Calculated properties

| Formula | Space group | Case | Method | Calculated direct band gap [eV] | experimental value |
|---|---|---|---|---|---|
| GeSi7 | P-4m2 | - | DFT-LDA | 0.527 | - |
| Bi3S3O2 | I4/mmm | -1.5% uniaxial strain along [100] | HISS | 0.992 | - |
| K3La3S3Te2Se | Cm | - | PBEsol+D3(BJ) | 2.042 | - |
| RbGaTe2 | I4/mcm | - | CAM-B3LYP | 4.635 | - |
| Mg2CdSe2Te | Cmc21 | - | r2SCAN-L | 2.283 | - |
| BaO | P63/mmc | at 2 GPa | M08-HX | 5.011 | BaO (NaCl type, Fm-3m) at ambient pressure: smallest direct gap = 3.98 eV (single crystal, 2 K, direct gap at X point) |
| SrCaOTe | P63mc | - | vdW-DF2 | 1.475 | - |
| Zn3CdO2S2 | C2 | - | HSE03 | 1.917 | - |